Simulation summary

When ordered Mn3Ga0.5Al0.5 (Cmmm, orthorhombic) (+1.6% equibiaxial strain in (001)) is calculated with DFT (PBEsol), the DOS near E_F (about ±0.2 eV) is 0.908 states/eV per atom, the electron spin polarization in an energy window around E_F is -50.33 %, the largest local magnetic moment (spin contribution) is 2.608 μ_B, the strain energy is 5.337 meV per atom and the direction-averaged in-plane stress σ_ip (positive for tension) is 4.728 GPa.
We ran WC on cubic SrZrO3 (Pm-3m) (+3% biaxial strain in the (111) plane) and found that its calculated min. direct gap is 3.120 eV.
We ran MACE-MPA-0 (machine-learned potential) on w-InN (+1% equibiaxial strain in (0001)) and found that its strain energy is 2.215 meV per atom and its direction-averaged in-plane stress σ_ip (positive for tension) is 2.165 GPa.
When TiBiSc2O6 (R32) (at 2 GPa) is calculated with r2SCAN meta-GGA, the magnetic moment is 0.10 Bohr magnetons per atom.